a proton bound to O at the 180° domain wall on (100) in tetragonal PbTiO3 (with a and b clamped to SrTiO3, charge +1, defect at (0.5, 0, 0.5) of the non-polar parent's cell, one defect per 65 Å² of wall, wall moving held flat) was studied in HSE06 on r²SCAN+rVV10 geometries (remark: not checked against measurements; uncorrected for its images' field, which can attract the wall; may not be converged with the cell's length), where its Eb (wall step through the defect, easier direction) equals 0.485 eV, its migration barrier for the domain-wall step through the defect, harder direction equals 0.485 eV, its ΔE_barrier for the DW to pass the defect, overall, easier direction equals 0.667 eV and its Ea for domain-wall motion past the defect (overall, hard direction) equals 0.668 eV.

Within transition-state theory on optB88-vdW//r²SCAN+rVV10, the reaction [C2H3O2]* + Ru(dmpd)2 → dmpd* + [C2H3O2]Ru(dmpd) (Ru(dmpd)2 = bis(2,4-dimethylpentadienyl)ruthenium) at a full inhibitor layer of acetic acid (bound by AcOH + NH2* → C2H3O2* + NH3; 4.3 per nm²) on a-Si₃N₄ with 4.3 NH₂/nm² and 4.3 NH/nm² (1.16 nm² cell, gas at 10 Pa) (remark: not checked against measurements; from a constrained structure, not a true saddle; its edge-sharing tetrahedra may be unusually reactive; one patch of a glass that a learned potential made; the slab has a lower form; with estimated vibrations) is found to have a log10 of the rate constant from the adsorbed state in s⁻¹ at 250 °C of -40.4.

Within dielectric-dependent range-separated hybrid r²SCAN, Sn_W with an adjacent S vacancy in freestanding single-layer 2H-WS₂ (remark: such values missed their lab check) is found to have a donor level (1+/0) above Ev of 0.50 eV, a donor ionization energy (1+/0) of 2.43 eV, a vacuum-referenced (+1/0) charge transition level of -5.93 eV, an acceptor ionization energy (0/1-) of 1.47 eV, an acceptor level (0/1-) below Ec of 1.46 eV and a vacuum-referenced (0/-1) charge transition level of -4.96 eV.

Within HISS, O at an interstitial site in amorphous In-Ga-Zn oxide (In:Ga:Zn = 1:3:6 at. ratio) (at a site where it rests at charge 0 as a peroxide ion, with O bonded to Zn at 2.04 Å, In at 2.27 Å, Zn at 2.34 Å, and O bonded to Zn at 1.99 Å, Zn at 2.12 Å) (remark: a learned potential made the glass; not checked against measurements, and a related check on crystals missed; a single hole may be bound too weakly; one site in one model) is found to have an effective electron–electron correlation energy U of -0.60 eV.

the formation of adsorbed 1,5-cyclooctadiene and O* from cyclo[CH(O)CH₂CH₂CHCHCH₂CH₂CH]* on Rh(111) (cod: 1,5-cyclooctadiene) was studied in r²SCAN+rVV10//rev-vdW-DF2 (remark: not checked against measurements; the slab's lower magnetic state isn't used), where its reaction energy with each species adsorbed separately equals -0.66 eV.

Cp-covered Si-terminated NbSi₂(101̄2) (1.53 nm² cell) was studied in rev-vdW-DF2, where its surface work function at 2.6 adsorbates/nm² equals 4.12 eV, its q_Bader per adsorbate (average, 2.6 nm⁻²) equals -0.65 e, its surface work function at 3.3 adsorbates/nm² equals 3.98 eV, its q_Bader per adsorbate (average, 3.3 nm⁻²) equals -0.64 e, its surface work function at 3.9 adsorbates/nm² equals 4.09 eV and its q_Bader per adsorbate (average, 3.9 nm⁻²) equals -0.62 e.

An O atom (bonded to 2 In and 1 Ga at 1.84 to 2.22 Å) in InGaZnO₄ quenched into the amorphous state at 270 K ps⁻¹ (defect-free, quenched sample 6) was studied in HSE06 on r²SCAN geometries (remark: such values missed their lab check; a learned potential made the glass), where its C_Q(¹⁷O) equals 6.27 MHz.

Within transition-state theory on RPBE//r²SCAN+rVV10, the etch step (*O)SiF3 + NH3(g) → *OH + SiF3(NH2)(g) (NH3 breaking the last Si-O back bond; once the site has reacted with 2 HF) on noncrystalline SiO₂ surface with 4.1 OH per 100 Å² (at the Si that starts bonded to F at 1.56, F at 1.57, F at 1.57 and O at 1.60 Å, whose 1.60 Å bond breaks, 1.45 nm² cell) (remark: r2SCAN+rVV10 missed its lab check on barriers; a higher saddle may lie on the way; one patch of a glass that a learned potential made; one site of one small amorphous model; the surface is metastable, as it has a lower form) is found to have a log10 of the elementary-step rate per free surface site in s⁻¹ from the gas at p = 1 Torr and T = 250 °C of -9.7, a log10 of the elementary-step rate per free surface site in s⁻¹ from the gas at p = 1 Torr and T = 600 °C of -5.1, a log₁₀ of the surface reaction rate constant k (s⁻¹) from the adsorbed state at 25 °C of -11.8, a log₁₀ of the surface reaction rate constant k (s⁻¹) from the adsorbed state at 250 °C of -1.1 and a log₁₀ of the surface reaction rate constant k (s⁻¹) from the adsorbed state at 600 °C of 4.6.

Within r²SCAN with HSE06 band edges, the Fe_Mg defect in magnesium aluminate spinel (Fd3̄m) (remark: the carriers may be the host's own; a charge may not be stable; this method missed its lab check) is found to have a highest thermodynamically stable charge state of 2 e.

Within rev-vdW-DF2, a 5-layer stack of MoS2 in AbA CaC AbA BcB CaC stacking (sites lettered from the bottom, anions in capitals) (remark: not checked against measurements) is found to have a vertical distance between the adjacent surface atomic planes of layers 1 and 2, counted from the bottom of 3.020 Å, a vertical distance between the adjacent surface atomic planes of layers 2 and 3, counted from the bottom of 3.019 Å, a vertical distance between the adjacent surface atomic planes of layers 3 and 4, counted from the bottom of 3.017 Å and a vertical distance between the adjacent surface atomic planes of layers 4 and 5, counted from the bottom of 3.019 Å.

Co(CH3NC(CH3)NCH2) adsorbed on Co/Si-terminated CoSi2(110) was studied in optB88-vdW//rev-vdW-DF2 (remark: the same calculation in rev-vdW-DF2 missed its lab check), where its formation energy referenced to solid Co and gas-phase CH₄, NH₃ and H₂ equals 2.26 eV.

Within RPBE, Mg at the Σ13 (320)[001] symmetric tilt grain boundary in fcc Cu (one solute atom per 0.69 nm²) (remark: only its sign in r2SCAN was checked against measurements) is found to have a Rice-Wang change in cleavage work per impurity atom (negative when embrittling), impurity left in place on cleavage of 0.07 eV.

an isolated neutral Li–Os atom pair (lowest electronic state found, positive if the Os end is positive) was studied in scalar-relativistic r²SCAN, where its dipole moment function μ(R) at R = 0.9 Å equals 1.63 D, its dipole moment function μ(R) at R = 1 Å equals 1.28 D, its dipole moment function μ(R) at R = 1.1 Å equals 0.86 D, its dipole moment function μ(R) at R = 1.2 Å equals 0.38 D, its dipole moment function μ(R) at R = 1.3 Å equals -2.20 D and its dipole moment function μ(R) at R = 1.4 Å equals -2.27 D.

Within rev-vdW-DF2, CH3C(CH)CH3 adsorbed on Al-terminated Al3Ti(110) is found to have a sum of net atomic Bader charges over the adsorbate of -1.24 e, a work function change upon adsorption at one adsorbate per 1.4 nm² of -0.44 eV and a highest adsorbate normal-mode frequency (harmonic approximation) of 3000 cm-1.

Within DFT-LDA, rock salt AlN with Ca on 12.5% of the cation sites and Ti on 12.5% of the cation sites (stress-free, one quasi-random Al36Ca6Ti6N48 cell) (remark: not checked against measurements) is found to have a lattice parameter a of 4.148 Å.

Within r²SCAN-D4//ωB97X-D3(BJ), the dissociative attachment process e + V(O)H₃ → H + V(O)H₂⁻ in the gas phase (remark: not checked against measurements) is found to have a thermochemical onset at 0 K of 0.47 eV.

the pre-reaction complex of the gas-phase ligand exchange TiF₄ + Al(C₂H₅)₃ → Ti(C₂H₅)F₃ + Al(C₂H₅)₂F (singlet) was studied in ωB97X-D3(BJ), where its length of the Ti–F bond that is cleaved in the reaction equals 1.80 Å, its Mayer bond order of the Ti–F bond broken in the reaction equals 0.74, its length of the Al–C bond that is cleaved in the reaction equals 1.98 Å, its Mayer bond order of the Al–C bond broken in the reaction equals 1.00, its Ti-C bond distance (bond that forms during the reaction) equals 3.51 Å and its Ti-C Mayer bond order (bond formed by the reaction) equals 0.02.

Within r²SCAN+rVV10, wurtzite GaN with 41.7% Sc on the cation sublattice ((0001) film at +1% biaxial strain, one quasi-random Ga28Sc20N48 cell) (remark: not checked against measurements) is found to have a c-axis longitudinal acoustic velocity with piezoelectric stiffening of 6.72 km/s.

Within rev-vdW-DF2, Ta substituting for one Si atom at a depth of 2.7 Å in Si-terminated IrSi(011) (axes b < a < c) (remark: this method missed its lab check on pure metals; a whole plane shifted sideways, so it may depend on the slab's size) is found to have a ΔE_sub (Ta from Ta(s), Si to Si(s)) of 0.55 eV.

Within PBEsol + defect scattering theory, Al vacancy in Al4Ca (I4/mmm) (the 4d Al site) (remark: not checked against measurements; a host atom left its site as it relaxed) is found to have a direction-averaged residual resistivity per atomic percent in the dilute limit of 17.3 μΩ cm per at.%.

the gas-phase reaction GeCl3(OSiH3) → GeCl2(OSiH3) + Cl was studied in a collision-limit estimate on CCSD(T)//PBE0-D3(BJ) (remark: not checked against measurements), where its log10 k∞ (s⁻¹), upper bound, 200 °C equals -25.2, its log10 k∞ (s⁻¹), upper bound, 300 °C equals -17.9 and its log10 k∞ (s⁻¹), upper bound, 400 °C equals -12.7.

Within RPBE//r²SCAN+rVV10, C6H6 adsorbed on pristine (100) surface of TiN (1.16 nm² cell) (remark: not checked against measurements) is found to have a molecular E_ads, negative for exothermic adsorption of 0.41 eV.

Within transition-state theory on r²SCAN+rVV10, the etch step (*Si)GeH3 + HF(g) → *SiH + GeH3F(g) (HF breaking the last Ge-Si back bond) on Si(111), with one H on each top Si atom (1.15 nm² cell) (remark: this method missed its lab check on barriers) is found to have a log10 of the gas-surface reaction rate per open site in s⁻¹ at 1 Torr and 25 °C, gas phase as the initial state of -24.4, a log10 of the gas-surface reaction rate per open site in s⁻¹ at 1 Torr and 250 °C, gas phase as the initial state of -12.7, a log10 of the gas-surface reaction rate per open site in s⁻¹ at 1 Torr and 600 °C, gas phase as the initial state of -6.3 and a log10 k (k in s⁻¹) at 25 °C, starting from the adsorbed state of -17.9.

gaseous AlMe(nPr) (name: methyl(propyl)aluminium) was studied in ωB97M-V without VV10//ωB97X-D3(BJ), where its μ equals 0.54 D.

the aqueous conversion of [WO(C2O4)(OH)2(H2O)] (distorted octahedral, singlet, ligand bound by 2 carboxyl O) to [WO(C2O4)(OH)2] (square pyramidal, singlet, ligand bound by 2 carboxyl O) (balanced by liquid water; ligand, in any protonation state: oxalate) was studied in r²SCAN-D4/SMD//B3LYP-D4 with no outer waters (remark: not checked against measurements), where its standard ΔG at 25 °C equals 24.7 kJ/mol.

The Nb_Ga defect in CuAu-I ordered InGaAs₂ (P4̄m2) (net spin 1 μB at charge +1 and 2 μB at charge 0) was studied in DD-r²SCAN (remark: such values missed their lab check), where its luminescence band width at 0 K for capture of a hole by the defect with charge 0 equals 0.12 eV.

planar-constrained hexagonal h-AlN with 25% of the cations replaced by Zn and 25% by Ti (stress-free, one quasi-random Al24Zn12Ti12N48 cell) was studied in r²SCAN+rVV10 (remark: not checked against measurements), where its total energy difference with respect to the wurtzite phase equals 113.1 meV per formula unit.

polar orthorhombic (Pca21) ZrO2 with Ce on 12.5% of the cation sites, with the dopants filling adjacent cation planes in turn, normal to the polar phase's c axis (stress-free, Zr28Ce4O64 cell) was studied in DFT-LDA, where its mean strain-clamped static permittivity, electronic plus ionic equals 29.0, its ε11^S (static, a = long axis) equals 23.8, its static dielectric constant along b at fixed strain equals 29.0 and its clamped static relative permittivity along the polar axis c equals 34.3.

Within harmonic transition-state theory on RPBE//rev-vdW-DF2, *CH₃F → *CH₃ + *F over Ir(111) (remark: only an estimate, as no saddle converged; the reactant is unbound in this method, so this means little) is found to have a 200 °C forward rate constant, log10(k/s⁻¹) of -1.5, a 300 °C forward rate constant, log10(k/s⁻¹) of 0.8 and a 400 °C forward rate constant, log10(k/s⁻¹) of 2.3.

Within r²SCAN+SOC + Boltzmann transport with a constant mean free path, Mg₂Rh₅GeB₂ (P4/mbm) (r2SCAN structure) (remark: the same calculation in r2SCAN missed its lab check) is found to have a nH(295 K) from the magnitude of the mean Hall coefficient of 0.566 ×10²² cm⁻³ and a Hall mobility at 295 K normalized to a 1 nm mean free path of 3.64 cm²/(V s).

Within r2SCAN meta-GGA, 3C-SiC (F-43m) with Ge on 0.926% of the Si sites (4.5×10²⁰ cm⁻³) (periodic array of neutral dopants, at the undoped r2SCAN lattice, no spin-orbit coupling) (remark: not checked against measurements) is found to have a conduction band velocity renormalization v/v_undoped at the nominal Fermi level for one electron per dopant (corrected for Brillouin-zone folding) of 1, a spectral weight of the unfolded conduction band at the level corresponding to one electron per dopant of 100 %, a Ge character of the conduction band at the Fermi level corresponding to one electron per dopant of 0.7 % and a contribution of the replaced host atom to the conduction band before doping, at the Fermi level for one electron per dopant of 0.6 %.

Within a collision-limit estimate on r²SCAN-D4//PBE0-D3(BJ), the gas-phase reaction Nb(NtBu)(NH2)3 → Nb(NtBu)(NH2)2 + NH2 (remark: not checked against measurements) is found to have a log10 k∞ (s⁻¹), upper bound, 200 °C of -23.0, a log10 k∞ (s⁻¹), upper bound, 300 °C of -15.8 and a log10 k∞ (s⁻¹), upper bound, 400 °C of -10.7.